Simulation summary

r²SCAN run on low-density a-InGaZnO₄ model with ρ = 4.75 g·cm⁻³, 24 Ga atoms, quenched structure 6, no defects (remark: such values missed their lab check; a learned potential made the glass) finished: overall mean magnitude of the ⁷¹Ga NMR quadrupolar coupling C_Q = 17.7 MHz, ⟨abs(C_Q)⟩ of ⁷¹Ga over the 22 sites with 4 Ga–O bonds each = 18.0 MHz